Simulation summary

N₂O₂Pt (space group R3̄m, #166) was studied in rev-vdW-DF2, where its V/N equals 14 Å^3/atom.
Within r2SCAN+SOC, GaAl3P2Bi2 (space group R3m) (-0.75% biaxial strain in the (0001) plane) is found to have a V/N of 26 Å^3/atom.
Within DFT (r2SCAN), HfN₂Zn (space group P3m1, #156) (at a pressure of 10 GPa) is found to have a V/N of 11 Å^3/atom.
Ca₂FeO₃ (space group Immm, #71) was studied in hybrid DFT (HSE06) (remark: not the ground state), where its V/N equals 12 Å^3/atom.